PBEsol predicts that CdMgZn2Se2Te2 [Cmm2] has an electron effective mass of 0.09 m_e.

PBE gives ordered Sc3Ga0.5Al1.5BN6 [P31m] an electron effective mass of 0.46 m_e.

r2SCAN gives Zn2SiO4 [Pbam] an electron effective mass of 0.30 m_e.

PBE+D3 gives Cd8Zn4Se5S3Te4 [P1] an electron effective mass of 0.09 m_e.

revTPSS gives InGaSe2 [R3m] an electron effective mass of 0.09 m_e.

PBE predicts that FeSeS [Pmn21] has an electron effective mass of 1.46 m_e.

SCAN predicts that a 2D sheet of ordered Cd0.5Zn0.5ClBr [Cm] (2 ML) has an electron effective mass of 0.36 m_e.

LDA gives a sheet of 3R-MoS2 [R3m] (1 layer) an electron effective mass of 0.46 m_e.